We ran DFT-HSE06 on cerium on the aluminum site in 2H-AlN (neutral charge state with 1 unpaired electron) and found that its Ce–N distance to the 3 nearest N neighbors is 2.20 Å, its Ce–N stretching force constant for the 3 nearest N neighbors is 11.2 eV/Å², its Ce–N distance (4th nearest N atom) is 2.29 Å and its spring constant along the line from cerium to the 4th closest nitrogen atom is 8.2 eV/Å².